DFT results

We ran transition-state theory on r²SCAN+rVV10 on the reaction O-H* + HfCl4 → O-HfCl3* + HCl at a full inhibitor layer of phenylphosphonic acid (bound by PhPO3H2 + OH* → PC6H5O3* + H* + H2O; 3.3 per nm²) on a-HfO₂ slab with 6.7 surface OH per nm² (1.19 nm² cell, gas at 10 Pa) (remark: not checked against measurements; an unconfirmed saddle; one patch of a glass that a learned potential made; with estimated vibrations) and found that its log10 of the net rate per site in s⁻¹ at 150 °C, ignoring competing reactions is -1.1, its log10 of the net rate per site in s⁻¹ at 250 °C, ignoring competing reactions is -1.3 and its log10 of the net rate per site in s⁻¹ at 350 °C, ignoring competing reactions is -1.3.
We ran transition-state theory on rev-vdW-DF2//r²SCAN+rVV10 on the reaction [C5H7N2]* + Mo(CO)6 → [C5H7N2]Mo(CO)5* + CO at a full inhibitor layer of 1,3-dimethylimidazol-2-ylidene (bound by IMe → C5H7N2* + ½ H2; 3.4 per nm²) on pristine TiN(100) (1.78 nm² cell, gas at 10 Pa) (remark: not checked against measurements; from a constrained structure, not a true saddle; its electronic state is in doubt; the adsorbed precursor is ionized, so this holds only at about one per cell; the final products' energy is unknown; with estimated vibrations) and found that its log10 of the net rate per site in s⁻¹ at 150 °C, ignoring competing reactions is -34.9, its log10 of the net rate per site in s⁻¹ at 250 °C, ignoring competing reactions is -28.6 and its log10 of the net rate per site in s⁻¹ at 350 °C, ignoring competing reactions is -24.3.